{"compound": "orthorhombic Cd2MnO4", "space_group": "Fmmm", "method": "HSE", "total magnetic moment per atom [μB per atom]": 0.00}